oxygen vacancy occupied by two hydrogen atoms in low-density amorphous InGaZnO$_{4}$ (5.24 g/cm³), mean across sites / r2SCAN + transition-state theory (remark: a learned potential made the glass; not checked against measurements) / log10 of the hop rate (s⁻¹) for the lowest-barrier H jump between metal atoms, charge state 0, 100 °C 2.6 / log10 of the hop rate (s⁻¹) for the lowest-barrier H jump between metal atoms, charge state 0, 250 °C 5.6 / log10 of the hop rate (s⁻¹) for the lowest-barrier H jump between metal atoms, charge state 0, 400 °C 7.2
O vacancy holding one H in amorphous In-Zn oxide (In:Zn = 1:3), mean across sites / HSE06 (relaxed in HSE06) + transition-state theory with r2SCAN prefactors (remark: a learned potential made the glass; not checked against measurements; in r2SCAN it would probably ionise first at some sites) / log10 rate constant (s⁻¹) at 100 °C for transfer of H from metal to oxygen forming OH, lowest-barrier path, charge state +1 -2.2 / log10 rate constant (s⁻¹) at 250 °C for transfer of H from metal to oxygen forming OH, lowest-barrier path, charge state +1 2.2 / log10 rate constant (s⁻¹) at 400 °C for transfer of H from metal to oxygen forming OH, lowest-barrier path, charge state +1 4.7
V_O in a-In-Ga-Zn-O (In:Ga:Zn = 5:1:3), mean across sites / DD-PBE0 + transition-state theory with r2SCAN prefactors (remark: a learned potential made the glass; not checked against measurements) / lg(k/s⁻¹) of lowest-barrier vacancy hopping at 100 °C in charge state +2 3.6 / lg(k/s⁻¹) of lowest-barrier vacancy hopping at 250 °C in charge state +2 6.2 / lg(k/s⁻¹) of lowest-barrier vacancy hopping at 400 °C in charge state +2 7.7
V_OH defect (one H inside an O vacancy) in a-In-Ga-Zn-O with In:Ga:Zn = 3:1:2, mean across sites / HSE06 + transition-state theory with r2SCAN prefactors (remark: a learned potential made the glass; not checked against measurements; in r2SCAN it would probably ionise first at some sites) / log10 of the hop rate (s⁻¹) for the lowest-barrier H jump between metal atoms, charge state +1, 100 °C -8.4 / log10 of the hop rate (s⁻¹) for the lowest-barrier H jump between metal atoms, charge state +1, 250 °C -2.3 / log10 of the hop rate (s⁻¹) for the lowest-barrier H jump between metal atoms, charge state +1, 400 °C 1.0
a-Ga$_{2}$O$_{3}$ with interstitial H, mean across sites / DD-PBE0 + transition-state theory with r2SCAN prefactors (remark: a learned potential made the glass; not checked against measurements) / order of magnitude (log10) of the per-second rate at which the proton moves to another O by its lowest-barrier hop at 100 °C, charge state +1 4.4 / order of magnitude (log10) of the per-second rate at which the proton moves to another O by its lowest-barrier hop at 250 °C, charge state +1 6.9 / order of magnitude (log10) of the per-second rate at which the proton moves to another O by its lowest-barrier hop at 400 °C, charge state +1 8.2
O vacancy holding one H in amorphous In-Zn oxide (In:Zn = 1:2), mean across sites / DD-PBE0 + transition-state theory with r2SCAN prefactors (remark: a learned potential made the glass; not checked against measurements; in r2SCAN it would probably ionise first at some sites) / log10 rate constant (s⁻¹) at 100 °C for transfer of H from metal to oxygen forming OH, lowest-barrier path, charge state +1 -3.3 / log10 rate constant (s⁻¹) at 250 °C for transfer of H from metal to oxygen forming OH, lowest-barrier path, charge state +1 1.4 / log10 rate constant (s⁻¹) at 400 °C for transfer of H from metal to oxygen forming OH, lowest-barrier path, charge state +1 4.1
V_O in a-In-Ga-Zn-O (In:Ga:Zn = 2:1:3), mean across sites / HSE06 (relaxed in HSE06) + transition-state theory with r2SCAN prefactors (remark: a learned potential made the glass; not checked against measurements) / lg(k/s⁻¹) of lowest-barrier vacancy hopping at 100 °C in charge state +2 5.5 / lg(k/s⁻¹) of lowest-barrier vacancy hopping at 250 °C in charge state +2 7.7 / lg(k/s⁻¹) of lowest-barrier vacancy hopping at 400 °C in charge state +2 8.8
interstitial H in amorphous In-Ga-Zn oxide (In:Ga:Zn = 2:2:1), mean over sites / r2SCAN + transition-state theory (remark: a learned potential made the glass; not checked against measurements) / order of magnitude (log10) of the per-second rate at which the proton moves to another O by its lowest-barrier hop at 100 °C, charge state +1 5.2 / order of magnitude (log10) of the per-second rate at which the proton moves to another O by its lowest-barrier hop at 250 °C, charge state +1 7.3 / order of magnitude (log10) of the per-second rate at which the proton moves to another O by its lowest-barrier hop at 400 °C, charge state +1 8.6
interstitial H$_{2}$ molecule in amorphous In-Ga-Zn oxide (In:Ga:Zn = 5:1:6), averaged over sites bordering voids / HISS + transition-state theory with r2SCAN prefactors (remark: a learned potential made the glass; not checked against measurements) / lg of the lowest-barrier H$_{2}$ → metal–H + hydroxyl rate in s⁻¹, 0 charge state, 100 °C 6.0 / lg of the lowest-barrier H$_{2}$ → metal–H + hydroxyl rate in s⁻¹, 0 charge state, 250 °C 7.8 / lg of the lowest-barrier H$_{2}$ → metal–H + hydroxyl rate in s⁻¹, 0 charge state, 400 °C 8.7
V_O+2H complex in a-InGaO (In:Ga = 1:5), mean across sites / DD-PBE0 + transition-state theory with r2SCAN prefactors (remark: a learned potential made the glass; not checked against measurements) / log10 of the hop rate (s⁻¹) for the lowest-barrier H jump between metal atoms, charge state 0, 100 °C -0.5 / log10 of the hop rate (s⁻¹) for the lowest-barrier H jump between metal atoms, charge state 0, 250 °C 3.4 / log10 of the hop rate (s⁻¹) for the lowest-barrier H jump between metal atoms, charge state 0, 400 °C 5.5